Calculated properties

Crystal, Symmetry, Case, Functional, Result
Rb2TaNiS4, "C2/c, No. 15", neutral Ta vacancy (V_{Ta}), r2SCAN+rVV10, net magnetic moment of the vacancy supercell relative to the pristine supercell -1 μ_B
SbB15Se16, "Cm, No. 8", -, r2SCAN+D4, lowest optical phonon frequency at Γ 46 1/cm; highest Γ-point phonon frequency including LO–TO splitting 1025 1/cm
Cu2Al2TeS3, C2, interstitial Se, "r2SCAN, against HSE06's band edges", "position of the defect's donor level below E_CBM 1.85 eV; deepest defect transition level, from the nearer of the VBM and CBM 0.53 eV"
AgAl3As2Te2, "P-4m2, No. 115", -, a search for surface states (r2SCAN+rVV10), calculated energy depth to which empty surface states extend into the bandgap 0.00 eV; calculated intrusion of filled surface bands into the bulk gap 0.00 eV; calculated portion of the bandgap spanned by surface states 0.00 eV
famatinite-type In0.25Ga0.75P, -, (102) surface, DFT (r2SCAN), surface energy γ 0.84 J/m²
Sr3Sc2O6, "I4/mmm, No. 139", neutral O vacancy (V_{O}), DFT (r2SCAN), net magnetic moment of the vacancy supercell relative to the pristine supercell 0.00 μ_B
Cd, "Fm-3m, No. 225", -, r2SCAN+rVV10, net magnetization 0.00 μB per atom
HeCu48Ge18, "P1, No. 1", without spin polarization, DFT (r2SCAN), crystal density 8.35 g/cm3; cohesive energy 3.75 eV/atom; density of states at the Fermi energy 0.282 per eV per atom